SrAgIn2 [Cmcm], neutral antisite Ag on the In sublattice (Ag_In), supercell of 32 atoms
functional: optB88-vdW
D(E) averaged from about 0.4 eV below to about 0.4 eV above EF: 0.425 states/eV per atom

HfZrCGe [P-6m2], Nb atom occupying a Zr lattice site (Nb_Zr), 1 in every 8 substituted
functional: HSE06
D(E) averaged from about 0.4 eV below to about 0.4 eV above EF: 0.304 states/eV per atom

ordered Mg0.2Zn0.8 [C2/m]
functional: HSE06
remark: doubtful
D(E) averaged from about 0.4 eV below to about 0.4 eV above EF: 0.274 states/eV per atom

CuGaSn3O8 [Cm], neutral vacancy on the Sn sublattice (V_Sn) (site 1 of 2), supercell of 26 atoms
functional: PBEsol
D(E) averaged from about 0.4 eV below to about 0.4 eV above EF: 0.328 states/eV per atom

Mg3Y3PdAgAl [P-6]
functional: PBEsol
remark: doubtful
D(E) averaged from about 0.4 eV below to about 0.4 eV above EF: 0.736 states/eV per atom

Ta3TiC2Sn2 [P3m1], neutral C vacancy (next to 6 Ta), 32-atom cell
functional: r2SCAN+SOC
D(E) averaged from about 0.4 eV below to about 0.4 eV above EF: 0.497 states/eV per atom

Zr3SnTe8 [P6_3mc], neutral native Sn interstitial (Sn_i), supercell of 24 atoms
functional: rMS-RPBEl
D(E) averaged from about 0.4 eV below to about 0.4 eV above EF: 0.321 states/eV per atom

Ti10CuSb5 [C2]
functional: r2SCAN+D3(BJ)-ATM
D(E) averaged from about 0.4 eV below to about 0.4 eV above EF: 0.831 states/eV per atom

Mg5Au6Ga [C2/m], neutral vacancy on the Mg sublattice (V_Mg) (next to 8 Au and 6 Mg), supercell of 24 atoms
functional: HSE06
remark: doubtful
D(E) averaged from about 0.4 eV below to about 0.4 eV above EF: 0.250 states/eV per atom

Y4Bi3 [I-43d], neutral antisite Bi on the Y sublattice (Bi_Y), supercell of 28 atoms
functional: LDA
D(E) averaged from about 0.4 eV below to about 0.4 eV above EF: 0.848 states/eV per atom

CoAuSn2 [P-3m1]
functional: HSEsol
D(E) averaged from about 0.4 eV below to about 0.4 eV above EF: 0.378 states/eV per atom

Sr3Nb2O7 [I4/mmm]
functional: r2SCAN
D(E) averaged from about 0.4 eV below to about 0.4 eV above EF: 0.230 states/eV per atom

V2W2CN3 [Fmm2]
functional: HSEsol
D(E) averaged from about 0.4 eV below to about 0.4 eV above EF: 0.202 states/eV per atom

Au2CuZn4 [R-3m], neutral vacancy on the Zn sublattice (V_Zn) (13-fold site), supercell of 28 atoms
functional: r2SCAN+SOC
D(E) averaged from about 0.4 eV below to about 0.4 eV above EF: 0.261 states/eV per atom

MgNiIn5 [P4/mmm]
functional: HSE06
D(E) averaged from about 0.4 eV below to about 0.4 eV above EF: 0.353 states/eV per atom

La4RhGa3 [Pmm2], neutral vacancy on the La sublattice (V_La) (next to 5 Ga and 2 Rh), supercell of 32 atoms
functional: HSE06
D(E) averaged from about 0.4 eV below to about 0.4 eV above EF: 0.721 states/eV per atom

Ti7BiGa4N4 [Cm], short dopant–dopant distance
functional: r2SCAN+SOC
D(E) averaged from about 0.4 eV below to about 0.4 eV above EF: 0.446 states/eV per atom
binding energy Eb of the defect pair (negative for attraction): -3.416 eV

BaIrRhSi2 [I-4m2], neutral vacancy on the Rh sublattice (V_Rh), supercell of 25 atoms
functional: PBEsol
D(E) averaged from about 0.4 eV below to about 0.4 eV above EF: 0.320 states/eV per atom

W2TiMoS8 [P3m1], Sb substituting for Mo, 1 in 4
functional: r2SCAN+D3(BJ)
D(E) averaged from about 0.4 eV below to about 0.4 eV above EF: 0.205 states/eV per atom

Co2Al2Si [P-3m1], Pb substituting for Al, 1 in 12
functional: PBEsol
D(E) averaged from about 0.4 eV below to about 0.4 eV above EF: 0.573 states/eV per atom

Sr2CuO3 [Immm], Na atom occupying a Sr lattice site (Na_Sr), 1 in every 10 substituted
functional: PBEsol
D(E) averaged from about 0.4 eV below to about 0.4 eV above EF: 0.102 states/eV per atom

Cd2InVAs4 [I-4], Ti substituting for V, 1 in 4
functional: PBEsol
D(E) averaged from about 0.4 eV below to about 0.4 eV above EF: 0.363 states/eV per atom

PdNiGe [P4/nmm], Cd atom occupying a Ni lattice site (Cd_Ni), 1 in every 8 substituted
functional: PBEsol
D(E) averaged from about 0.4 eV below to about 0.4 eV above EF: 0.377 states/eV per atom

BaMoW2Se3 [P2_1/m]
functional: HSE06
D(E) averaged from about 0.4 eV below to about 0.4 eV above EF: 0.246 states/eV per atom

B2 TiRu [Pm-3m]
functional: r2SCAN-L
D(E) averaged from about 0.4 eV below to about 0.4 eV above EF: 0.286 states/eV per atom

Rh5PtAl6 [Cmmm], neutral Rh vacancy (site 3 of 3), 36-atom cell
functional: HSE12s
D(E) averaged from about 0.4 eV below to about 0.4 eV above EF: 0.240 states/eV per atom

TiTa5Al2C4 [P-3m1]
functional: r2SCAN+SOC
D(E) averaged from about 0.4 eV below to about 0.4 eV above EF: 0.233 states/eV per atom

Y3RhAlIn2Ge2 [Ama2]
functional: GAM
D(E) averaged from about 0.4 eV below to about 0.4 eV above EF: 0.364 states/eV per atom

TiTaNiAu [P4mm], Co atom occupying a Ni lattice site (Co_Ni), 1 in every 8 substituted
functional: r2SCAN
D(E) averaged from about 0.4 eV below to about 0.4 eV above EF: 0.514 states/eV per atom

SrNi2Al9 [P6/mmm]
functional: BEEF-vdW
D(E) averaged from about 0.4 eV below to about 0.4 eV above EF: 0.353 states/eV per atom

La6SnBi [P4/mmm], neutral vacancy on the La sublattice (V_La) (next to 4 Bi and 8 La), supercell of 32 atoms
functional: r2SCAN-L
D(E) averaged from about 0.4 eV below to about 0.4 eV above EF: 1.297 states/eV per atom

BaAu3Si [I4mm], neutral vacancy on the Au sublattice (V_Au) (9-fold site), supercell of 25 atoms
functional: PBEsol
D(E) averaged from about 0.4 eV below to about 0.4 eV above EF: 0.402 states/eV per atom